Simulation summary

Calculations on CHA zeolite SiO₂ containing 3 –CF₂– linkages with PBE-D3 yield a stiffness under even strain of 34.5 GPa, a static permittivity of 3.19 and a density of 1.76 g/cm³.